tetragonal GaCdAg6 (P4/mmm) by PET-OMat-S (machine-learned potential) → energy of formation -0.04 eV per atom
monoclinic Al4Ga2Sb3As3 (Cm) by N12 (remark: doubtful: it includes the strain energy of another functional's geometry) → energy of formation -0.14 eV per atom
monoclinic NpLi3S4 (C2/c) by r2SCAN meta-GGA (remark: doubtful: it includes the strain energy of another functional's geometry) → energy of formation -1.56 eV per atom
rhombohedral CoFe3Si4 (R3) by OFR2 (remark: doubtful: it includes the strain energy of another functional's geometry) → energy of formation -0.48 eV per atom
trigonal Co2ZrSb2 (P-3m1) by RPA@r²SCAN → energy of formation -0.25 eV per atom
tetragonal AlIr5 (P4/mmm) by DFT (PBEsol) → energy of formation 0.13 eV per atom
Co4LiIn3 (P4/mmm) by DFT-LDA (remark: doubtful: it includes the strain energy of another functional's geometry) → energy of formation 0.17 eV per atom
tetragonal Ga2PdSc2 (P4/mbm) by BEEF-vdW → energy of formation -0.71 eV per atom
tetragonal Cr2V5Hf (I4/mmm) by DFT (PBEsol) → energy of formation 0.15 eV per atom
rhombohedral CuCo9WTa (R3m) by HSE06 hybrid DFT → energy of formation 0.10 eV per atom
monoclinic Pd5Si2 (C2/c) by rSCAN (remark: doubtful: it includes the strain energy of another functional's geometry) → energy of formation -0.59 eV per atom
monoclinic Ga6InN4Sb3 (Cm) by DFT (PBEsol) → energy of formation -0.05 eV per atom